Simulation summary

We ran DFT-HSE06 on a (001) film of CsNaZnS2 (about 8 Å thick (on the ordered crystal's own axes), with Te for the outermost S) and found that its computed bandgap energy is 2.75 eV.
Experimentally, bulk CeO2 (Fm-3m) has a band gap of 3.19 eV. We ran r2SCAN-L on a (111) slab of ceria (CeO2) (9.3 Å thin film) and found that its computed bandgap energy is 1.91 eV.
We ran GAM on a (100) slab of tetragonal CuIn2AsSe2 (No. 119) (8.4 Å thin film) and found that its valence band maximum below the vacuum level is 4.62 eV.
When a P-for-O substitution (PO) (site 4 of 4) in tetragonal NaI3O8 (No. 81) (P doping level: 6.25%) is calculated with DFT-PBEsol, the cell spin magnetic moment is 1 μ_B and the largest on-site spin moment is 0.532 μ_B.